Computed values

With SCAN, we obtain for Ge2Sb2STe4 (Cm) (remark: doubtful: it includes the strain energy of another functional's geometry) a formation enthalpy of 0.0 eV atom⁻¹. With SevenNet-0 (machine-learned potential), we obtain for trigonal ordered Mg0.125Cd0.875O (P3m1, #156) a formation enthalpy of -1.2 eV atom⁻¹. Calculations on monoclinic HfSi2N4 (P21/m, #11) with GGA-PBE (remark: doubtful: it includes the strain energy of another functional's geometry) yield a formation enthalpy of -1.1 eV atom⁻¹. With revTPSS, we obtain for hexagonal Au3Ag3Sn2 (P-6m2, #187) (remark: doubtful: it includes the strain energy of another functional's geometry) a formation enthalpy of -0.1 eV atom⁻¹. Calculations on Fe3Co4Mn5 (Pmmm) with MACE-MPA-0 (machine-learned potential) yield a formation enthalpy of 0.0 eV atom⁻¹. With GGA-PBEsol, we obtain for rhombohedral RbClF2 (R-3m, #166) a formation enthalpy of -1.7 eV atom⁻¹. With PBE+D3(BJ), we obtain for hexagonal ReWS4 (P-6m2, #187) a formation enthalpy of -0.7 eV atom⁻¹. With PBE+D3(BJ), we obtain for TaZrSe4 (P2/m) a formation enthalpy of -1.1 eV atom⁻¹. With GGA-PBE, we obtain for monoclinic HgZnGaAs2 (P2/m, #10) a formation enthalpy of 0.1 eV atom⁻¹. Calculations on CaFeCO2 (P4/mmm) with rev-vdW-DF2 yield a formation enthalpy of -0.9 eV atom⁻¹. With PET-MAD-S 1.6 (machine-learned potential), we obtain for hexagonal Pd2Ge (P63/mmc, #194) a formation enthalpy of -0.4 eV atom⁻¹. Calculations on tetragonal Sr3MgO4 (P4/mmm, #123) with SevenNet-0 (machine-learned potential) yield a formation enthalpy of -2.6 eV atom⁻¹. With GGA-PBEsol, we obtain for cubic TiNbRu2 (Fm-3m, #225) a formation enthalpy of -0.5 eV atom⁻¹. With PET-OMat-S (machine-learned potential), we obtain for orthorhombic CoCu (Pmmn, #59) a formation enthalpy of 0.1 eV atom⁻¹. With PET-MAD-S 1.6 (machine-learned potential), we obtain for orthorhombic In7GaP4As4 (Pmm2, #25) a formation enthalpy of -0.4 eV atom⁻¹. Calculations on orthorhombic Ge5C3 (Pmm2, #25) with GGA-PBE (remark: doubtful: it includes the strain energy of another functional's geometry) yield a formation enthalpy of 0.5 eV atom⁻¹.